[rev-vdW-DF2] α-cristobalite SiO2(101) with 4.9 single silanols per nm², band of the O-H stretch of OH bonded to B (one mode per cell) at the reacting site before the step B-O-H* + Hf(NMe2)4 → B-O-Hf(NMe2)3* + HNMe2 (earlier: BCl3 binds at O-H and loses Cl as HCl, then H2O replaces the grafted group's Cl with OH, releasing HCl (twice)), 1.6 nm² cell: mean internuclear distance r of the bonds taking part in the stretch = 0.973 Å